We ran PBEsol on HSE06 geometries on Mg on Hf's site next to Sc on Hf's site in HfO2 (Pca21) (charge 0, spin 1/2, about C1 symmetry, nucleus: Mg with 7 O at 1.98 to 2.43 Å, part of the defect, 2.43 Å from the atom with the most spin) (remark: a lower, rearranged state exists; the electron may be partly the host's own) and found that its quadrupole coupling eQVzz/h of ²⁵Mg is 8.48 MHz and its net spin on the atom (in its Voronoi cell) is -0.001 electrons.